{"formula": "sodium iron sulfide (Na3Fe4S6)", "sg": "Cm", "xc": "r2SCAN", "net magnetization [μB per atom]": 0.0}
{"formula": "rubidium silver lanthanum bromide (Rb2AgLaBr6)", "sg": "Fm-3m", "xc": "HSE06", "net magnetization [μB per atom]": 0.0}
{"formula": "Mn3SeS2", "sg": "P-62m", "xc": "r2SCAN", "net magnetization [μB per atom]": 0.0}
{"formula": "BaBOF3", "sg": "Ama2", "xc": "r2SCAN", "net magnetization [μB per atom]": 0.0}
{"formula": "KBaWMoO6", "sg": "F-43m", "xc": "r2SCAN+U", "net magnetization [μB per atom]": 0.0}
{"formula": "alpha-uranium oxytetrafluoride", "xc": "r2SCAN", "net magnetization [μB per atom]": 0.0}
{"formula": "Ca8Mg8Ti3Si5O32", "sg": "Pm", "xc": "r2SCANh", "net magnetization [μB per atom]": 0.0}
{"formula": "chromium beryllium boride (CrBeB)", "sg": "Cmcm", "xc": "PBE", "net magnetization [μB per atom]": 0.0}
{"formula": "RbAg2AsO4", "sg": "I-42m", "xc": "HSE06", "net magnetization [μB per atom]": 0.0}
{"formula": "Pb2Os(CN)4", "sg": "I4/mmm", "xc": "r2SCAN", "net magnetization [μB per atom]": 0.0}
{"formula": "lithium titanium oxide (Li3Ti4O9)", "sg": "Amm2", "xc": "PBEsol", "net magnetization [μB per atom]": 0.0}
{"formula": "YbMnZnSb2", "sg": "P3m1", "xc": "r2SCAN", "net magnetization [μB per atom]": 0.0}
{"formula": "indium tantalum fluoride (InTaF6)", "sg": "Fm-3m", "xc": "PBE", "net magnetization [μB per atom]": 0.0}
{"formula": "KMnCrTe2", "sg": "I-4m2", "xc": "r2SCAN+rVV10", "net magnetization [μB per atom]": 0.0}
{"formula": "HfMnRh2", "sg": "P4/mmm", "xc": "r2SCAN", "net magnetization [μB per atom]": 1.2}
{"formula": "Chevrel-phase BaMo6S8", "xc": "r2SCAN", "net magnetization [μB per atom]": 0.1}